Computed values

A neutral Ta vacancy (site 1 of 2) in NaLiTa2O6 (R3) (40-atom cell, from the pure elements) was studied in MACE-MPA-0 (machine-learned potential), where its formation enthalpy equals 17.22 eV.